ScInS₃ in Cc, substitutional Cl impurity at the S site (ClS) (next to 2 In and 1 Sc), 1 of 18 replaced by GAM (remark: doubtful) → net magnetic moment of the simulation cell (spin only) 0.194 Bohr magnetons, max. atomic spin moment m_s 0.034 Bohr magnetons